Simulation summary

Crystal; Symmetry; System; Method; Remark; Result
SbClF6; C2/m; -; r2SCAN+rVV10; -; "theoretical density 3.64 g/cm³; E_compound − E_competing phases 90 meV/atom; E_coh 3.09 eV atom⁻¹"
NiNb2Se6; P-3m1; -; vdW-DF-cx; -; volume 20 A^3/atom
Fe4MnNb3Sb4; P-43m; double counting: fixed, bands: r2scan, kelvin: 600; r2SCAN+DMFT at 600 K with a fixed double counting, paramagnetic, with an assumed rate for phonons; sensitive to the assumed scattering; DMFT Seebeck coefficient at 600 K 34 μV/K
IrRh2Ni2; C2/m; -; LDA; -; formation energy per atom 0.0 eV atom⁻¹
triclinic magnesium pyroborate; -; -; r2SCAN; -; "r2SCAN full-QHA average linear CTE at 300 K 8.9 ×10⁻⁶ K⁻¹; absolute ratio of negative- to positive-Grüneisen mode contributions to thermal expansion at 300 K, calculated with r²SCAN 0.00 %; r²SCAN coefficient of thermal expansion along the direction of lowest expansion at 300 K 1.1 ×10⁻⁶ K⁻¹; highest linear thermal expansivity over all directions at 300 K from r2SCAN 19.2 ×10⁻⁶ K⁻¹; minimum axial CTE at 300 K (r2SCAN) 1.1 ×10⁻⁶ K⁻¹"
Co3PtAl4; P4/mmm; (100) surface; r2SCAN; -; E_vac − E_F 4.5 eV
TaTiTe4; P2/m; -; r2SCAN+D4; -; calculated electronic band gap 0.0 eV
ThSrAsP; F-43m; -; r2SCAN+rVV10; -; formation energy per atom -1.6 eV atom⁻¹
Ge2SiAs3; C2/m; carriers: holes; HSE06; -; "smallest principal hole effective mass (HSE06) 0.21 m₀; HSE06 hole effective mass along the heaviest direction 6.57 m₀; assured m*_DOS,h (HSE06) 1.79 m₀; hole Fermi surface complexity factor (HSE06) 7.1; assured N_v*K* for holes (HSE06) 7.1; smallest HSE06 direct gap between the top two valence bands near the band edge 0.36 eV"
TiZr3N4; P-3m1; -; r2SCAN; -; magnetic moment 0.0 μB/atom
Ge3SiS8; C2; -; a fit to the RPA's screening (on r2SCAN's bands); -; range-separation parameter of the model dielectric function 1.22 Å⁻¹
Be2Ti4C5; R-3m; -; r2SCAN; -; volume 9 A^3/atom
Al6ZrHf (101); P4/mmm; -; PBEsol; -; E_vac − E_F 4.4 eV
CrBe19O20; P42/mmc; -; r2SCAN+U, with PBEsol+U's ε∞; -; "max. Gamma-point phonon frequency (incl. LO/TO splitting) 1100 cm^-1; width of the negative-permittivity region between 770 and 1250 cm⁻¹ 264 cm^-1"
Rb3Na9Bi4; Pm-3m; -; r2SCAN+rVV10; -; calculated electronic band gap 0.1 eV
AgCu2VSe4; P-42m; -; r2SCAN; -; bulk modulus 33 GPa